DFT results

Formula, System, Method, Remark, r_min(Se–Cu) measured from the solute [angstrom], net Bader charge of the Se solute [e], Atomic volume of the Se solute (Voronoi) [Å³]
Se at the coincidence interface of Cu(111) with N-terminated TiN(111), "most stable site, one solute atom per 0.66 nm², matched at 4:3 surface cells, rotated by 30°, TiN strained by -2.4% and -2.4%", DFT (r2SCAN), "an idealized interface, with no sites tried inside the TiN", 2.46, -0.52, 12.2